Calculations on CdI2-type silicon disulfide (+6.75% shear, axes [0001] and [1$\bar{1}$00]) with PBEsol+D3(BJ) yield a strain energy of 4.136 meV per atom and a τ of 1.009 GPa. With r2SCAN+D3(BJ)-ATM, we obtain for Sr$_4$Te$_3$ (space group R$\bar{3}$m, rhombohedral) (-1.6% [1$\bar{1}$00] uniaxial strain) a strain energy of 1.223 meV per atom and a uniaxial tensile stress (negative in compression) of -0.606 GPa. Calculations on SnTa$_2$ZrSe$_8$ (space group P2/m, monoclinic) (+2% [010] uniaxial strain) with SCAN+rVV10 (remark: doubtful: the cells may differ in a second way, such as a distortion that only some of them made, so their differences needn't come from the stated change) yield a strain energy of 0.848 meV per atom and a uniaxial tensile stress (negative in compression) of 1.248 GPa. Calculations on C$_{10}$F$_8$ (space group P2$_1$/c, monoclinic) (+1.6% [010] uniaxial strain) with rVV10 yield a strain energy of 0.033 meV per atom and a uniaxial tensile stress (negative in compression) of 0.095 GPa. With SevenNet-l3i5 (machine-learned potential), we obtain for PdPt$_2$Ta (space group Pmmn, orthorhombic) ((001) biaxial strain, ε = -1.6%) a strain energy of 7.688 meV per atom and an average in-plane stress (σ$_{xx}$ + σ$_{yy}$)/2 (tensile > 0) of -4.926 GPa. With PET-OMat-S (machine-learned potential), we obtain for BaSrNb4O12 (space group P2/m) (-2.4% biaxial strain in the (100) plane) a strain energy of 8.104 meV per atom and an average in-plane stress (σ$_{xx}$ + σ$_{yy}$)/2 (tensile > 0) of -3.706 GPa. Calculations on Pd$_6$TiSc (space group P4/mmm, tetragonal) ((001) biaxial strain, ε = -1%) with PET-OMat-S (machine-learned potential) yield a strain energy of 2.113 meV per atom and an average in-plane stress (σ$_{xx}$ + σ$_{yy}$)/2 (tensile > 0) of -2.224 GPa. Calculations on Sb$_4$TeSe$_3$Cl$_4$ (space group P3m1, trigonal) ((0001) biaxial strain, ε = -0.8%) with BEEF-vdW yield a strain energy of 0.616 meV per atom and an average in-plane stress (σ$_{xx}$ + σ$_{yy}$)/2 (tensile > 0) of -0.361 GPa. With SevenNet-l3i5 (machine-learned potential), we obtain for praseodymium oxysulfide (space group P$\bar{3}$m1, trigonal) ((11$\bar{2}$0) biaxial strain, ε = +1.5%) a strain energy of 4.485 meV per atom and an average in-plane stress (σ$_{xx}$ + σ$_{yy}$)/2 (tensile > 0) of 2.461 GPa. With MEAM (force field), we obtain for MoPt (space group Pmma) (+3% biaxial strain in the (001) plane) a strain energy of 39.93 meV per atom and an average in-plane stress (σ$_{xx}$ + σ$_{yy}$)/2 (tensile > 0) of 14.33 GPa. With PET-OMAD-S (machine-learned potential), we obtain for Zr$_5$HfC$_6$ (space group C2/m, monoclinic) ((100) biaxial strain, ε = +1.5%) a strain energy of 7.205 meV per atom and an average in-plane stress (σ$_{xx}$ + σ$_{yy}$)/2 (tensile > 0) of 6.362 GPa. Calculations on zinc-blende gallium antimonide (space group F$\bar{4}$3m, cubic) ((001) biaxial strain, ε = -1.6%) with PET-OMAD-S (machine-learned potential) yield a strain energy of 3.337 meV per atom and an average in-plane stress (σ$_{xx}$ + σ$_{yy}$)/2 (tensile > 0) of -1.194 GPa. With PET-OMAD-S (machine-learned potential), we obtain for Zn$_5$Au$_2$Y (space group Immm, orthorhombic) ((001) biaxial strain, ε = +0.75%) a strain energy of 0.679 meV per atom and an average in-plane stress (σ$_{xx}$ + σ$_{yy}$)/2 (tensile > 0) of 0.847 GPa. Calculations on rutile tin dioxide (+0.75% shear, axes [110] and [001]) with HSE06 yield a strain energy of 0.210 meV per atom and a τ of 0.755 GPa. With PET-OMat-S+D3(BJ) (machine-learned potential), we obtain for MgZn6S6Se (space group R3m) (-2% biaxial strain in the (0001) plane) a strain energy of 7.242 meV per atom and an average in-plane stress (σ$_{xx}$ + σ$_{yy}$)/2 (tensile > 0) of -2.936 GPa. With SevenNet-0 (machine-learned potential), we obtain for Ag2CuAu9 (space group C2/m) (+0.75% biaxial strain in the (100) plane) a strain energy of 0.418 meV per atom and an average in-plane stress (σ$_{xx}$ + σ$_{yy}$)/2 (tensile > 0) of 0.509 GPa.